LAK on r²SCAN geometries gives a Zn atom (bonded to 3 O at 1.86 to 2.01 Å) in low-density a-InGaZnO4 model with ρ = 5.24 g·cm⁻³ (undefected host, quenched structure no. 1) (remark: such values missed their lab check; a learned potential made the glass) a quadrupole coupling C_Q of ⁶⁷Zn of 47.0 MHz.
HSE06 on r²SCAN geometries predicts that a Zn atom (bonded to 4 O; 3.95 Å from the defect) at interstitial H (charge -1; as H on metal; nearest metals Ga at 1.6 Å, Zn at 2.1 Å, Zn at 3.0 Å, In at 3.2 Å and Zn at 3.3 Å) in non-crystalline In–Ga–Zn oxide with [In]:[Ga]:[Zn] = 1:1:2 (remark: such values missed their lab check; a learned potential made the glass; usually not the lowest form at this charge; includes a lasting rearrangement of the glass) has a quadrupole coupling C_Q of ⁶⁷Zn of -24.5 MHz.